[PBEsol on r2SCAN geometries] TaN (P-62m), vacancy-mediated Sc diffusion, on Ta's site, paired with a vacancy of Ta, rich limits set by the pure elements or spontaneous vacancies, ignoring other compounds (remark: the same calculation in r2SCAN missed its lab check; may not be converged with the cell's size; diffusion in real samples may be far faster): activation energy of diffusion with equilibrium vacancies, Ta-rich = 7.25 eV, activation energy of diffusion with equilibrium vacancies, N-rich = 4.56 eV
[HISS] H interstitial defect near the Al2O3–Al0.25Ga0.75N(0001) interface, 4.8 Å into the amorphous Al2O3 from interface 1, the Ga face, (0001), of Al0.25Ga0.75N against Al2O3, bonded to 1 O at charge +1, bonded to 1 Al at charge -1 (remark: one site in one model; the same calculation in HSE06 missed its lab check): (+1/-1) charge transition level above the VBM of Al0.25Ga0.75N = 3.72 eV